DFT results

[HSE06 on r2SCAN geometries] amorphous In-Ga-Zn oxide (In:Ga:Zn = 1:3:6), O atom (bonded to 2 In and 1 Zn; to 3 In and 1 Zn without the defect; 2.87 Å from the defect) at an O vacancy (charge +2; the missing O was bonded to 1 In and 3 Zn; nearest metals Zn at 2.0 Å, Zn at 2.0 Å, In at 2.4 Å, Zn at 2.5 Å and Zn at 2.9 Å) (remark: such values missed their lab check; a learned potential made the glass): quadrupole coupling C_Q of ¹⁷O = 5.10 MHz
[harmonic transition-state theory on optB88-vdW//rev-vdW-DF2] the reaction CH4* → CH3* + H* on Al/Cu-terminated θ-CuAl2(101) (remark: the same calculation in rev-vdW-DF2 missed its lab check on barriers): log10 of the forward rate constant in s⁻¹ (200 °C) = -5.9, log10 of the forward rate constant in s⁻¹ (300 °C) = -3.1, log10 of the forward rate constant in s⁻¹ (400 °C) = -1.1, log10 of the backward rate constant in s⁻¹ (300 °C, per site at unit coverages) = -0.2, log10 of the reaction probability per collision from the gas (300 °C) = -14.0